DFT results

According to r2SCAN+U, LiGe2MoO6 (space group C2/c) has a net spin moment of 0.0 μB/atom.

According to r2SCAN, LaScSi (space group I4/mmm) has a logarithmic volume derivative of the magnetic moment of 0.21 and a bulk modulus of 64.9 GPa.

At the r2SCAN level, HfRh (space group Pnma) shows a Re(ε) at 633 nm of 4.9 and a dielectric loss factor ε″ at 633 nm wavelength of 19.

At the r2SCAN level, Ca2BiInO6 (space group R-3) shows an average volume per atom of 14 A^3/atom.

According to r2SCAN, SrPdAl4 (space group Cmcm) has a perceptual lightness L* of 83, a CIE a* of 2, a yellowness (b*) of 0.00 and a CIELAB chroma C* of 2.

At the HSE06 level, ZnTiSb2O6 (space group Pm) shows a calculated E_gap of 3.9 eV.

At the r2SCAN+rVV10 level, Y3GeTe2 (space group C2/m) shows an occupied Te 5s band centre relative to E_F of -12.55 eV, an occupation n_5p per Te atom of 4.6 and an occupied Te 5p band centre relative to E_F of -4.21 eV.

According to r2SCAN+rVV10, C12H24INaO6 (space group R-3) has an energy above hull (E_hull) of 199 meV/atom, a cohesive energy E_c of 4.22 eV atom⁻¹, a density ρ of 1.72 g/cm³ and a formation energy with SOC of -0.393 eV atom⁻¹.

According to r2SCAN+rVV10, CuSbSe3 (space group Cmc21) has a principal EFG component V_zz at the Cu site of -1.20 ×10²¹ V/m², a η_Q(Cu) of 0.58, a Cu quadrupolar coupling constant C_Q (absolute value) of 6.37 MHz, a highest-frequency Cu NQR line of 3.36 MHz, a principal EFG component V_zz at the Sb site of -6.57 ×10²¹ V/m² and a η_Q(Sb) of 0.54.

According to r2SCAN, Ba3MgSn3 (space group C2/m) has a shortest Mg–Sn bond length of 3.00 Å, a Sn–Sn nearest-neighbor distance of 3.00 Å and a shortest Ba–Sn bond length of 3.60 Å.

At the r2SCAN+U+rVV10 level, CsBiCrCl6 (space group C2) shows a hole mass 10° off the a-axis of 11 mₑ.

According to r2SCAN, ScAu2Al (space group P63/mmc) has a scandium 3d density of states at the Fermi energy per eV per scandium atom of 0.94, a gold 5d density of states at the Fermi energy per eV per gold atom of 0.13 and an aluminum 3p density of states at the Fermi energy per eV per aluminum atom of 0.54.